Computed values

Q: What does PBEsol ΔSCF on r2SCAN geometries give for the Al–Ge complex (Al_Ga–Ge_Ga) in β-gallium(III) oxide [C2/m] (charge +1, on the Ga site with 6 O at 1.94 to 2.07 Å and the Ga site with 4 O at 1.84 to 1.87 Å, atom: Ge with 4 O at 1.77 to 1.78 Å, part of the defect) (remark: such values missed their lab check)?
A: The Ge 2p core-level binding energy shift relative to substitutional Ge on the Ga site in charge state +1 is 0.00 eV.

Q: What does r2SCAN ΔSCF give for the Te–vacancy complex (Te_As–V_As) in zinc-blende aluminum arsenide [F-43m] (charge 0, atom: Te with 4 Al at 2.67 to 3.10 Å, part of the defect) (remark: such values missed their lab check, which had only other elements; one k-point can split like atoms by about 0.3 eV)?
A: The Te 3d core-level binding energy shift relative to substitutional Te on the As site in charge state +1 is -0.57 eV, the Te 3d initial-state CLS vs. Te_As (q = +1) is -0.48 eV and the Te 3d XPS shift due to final-state effects (referenced to tellurium substituting for arsenic in the +1 charge state) is -0.09 eV.

Q: What does RPBE on rescaled PBEsol geometries give for a foreign Ge atom on the (111) crystal face of cubic copper [Fm-3m] (non-reconstructed (557) slab, (100)-type close-packed steps, terraces 12.4 Å across, Ge line density 1/(7.6 Å) along the step, vs. Ge substituted for an outermost-layer Cu atom at mid-terrace) (remark: not checked against measurements; sensitive to the k-mesh)?
A: The substitutional site energy at a step-edge Cu position is -0.11 eV, the site energy E_site of an impurity substituting for an outermost-layer Cu atom at the bottom of the step is 0.21 eV, the site energy as a step-attached adatom (extra Cu atom referenced to the bulk) is 0.10 eV and the terrace adatom site energy E_site (bulk reference for the extra host Cu atom) is 0.80 eV.

Task: estimate the TASK on r2SCAN geometries result for Mg-substituted BAs (F-43m, 1.56% Mg occupancy on the B site, 5.7×10²⁰ cm⁻³) (periodic neutral impurities, r2SCAN lattice of the undoped host, spin-orbit coupling neglected) (remark: not checked against measurements).
Answer: εv − εF 0.235 eV and distance of the Fermi level below the bottom of the conduction band 1.680 eV

Q: What does G0W0@ωB97X-D3(BJ)//ωB97X-D3(BJ) give for gaseous BMeCl2 (name: dichloro(methyl)borane) (remark: not checked against measurements)?
A: The ionisation energy of occupied level 10, counted from the highest, degenerate levels grouped is 23.3 eV, the ionisation energy of occupied level 11, counted from the highest, degenerate levels grouped is 25.4 eV and the ionisation energy of occupied level 12, counted from the highest, degenerate levels grouped is 26.4 eV.

Task: estimate the HSE06+D3(BJ) result for the H interstitial near the amorphous SiO₂/monolayer MoS₂ interface (interface 2, 0.4 Å deep in monolayer MoS₂, binds 1 O when in charge state +1 and 1 S when in charge state -1) (remark: one site in one model; this method missed its lab check).
Answer: effective correlation energy U_eff at charge state 0 -0.18 eV

Q: What does DLPNO-CCSD(T)/CBS//B3LYP-D4 plus ωB97M-V/SMD solvation give for Si-Si scission of SiH(NH₂)₂-SiH₃ by HF, aqueous phase, Si-rich SiN_x cluster model (3 extra explicit H2O, [etchant] = 1 M, associative pathway) (remark: this method missed its lab check; the change with temperature is unreliable; probably overstates the barrier, as another protonated group would leave first)?
A: The log10(k_Eyring/s⁻¹) per bond at 80 °C with 1 mol/L etchant is 2.8.

Q: What does transition-state theory on r2SCAN+rVV10 give for the etch step (*O)2SiF2 + HF(g) → (*O)SiF3 + *OH (HF breaking the Si-O back bond; once the site has reacted with 1 HF) on low quartz SiO₂(10-10) with 7.6 vicinal silanols per square nanometre (computational cell spanning 1.31 nm² in the surface plane) (remark: this method missed its lab check on barriers)?
A: The log10 of the reaction rate per free site in s⁻¹ from the gas phase at 1 Torr and 250 °C is -4.9, the log10 of the reaction rate per free site in s⁻¹ from the gas phase at 1 Torr and 600 °C is -1.9, the log base 10 of the per-second reaction rate constant of the adsorbed species at 25 °C is -12.1, the log base 10 of the per-second reaction rate constant of the adsorbed species at 250 °C is -1.6 and the log base 10 of the per-second reaction rate constant of the adsorbed species at 600 °C is 4.0.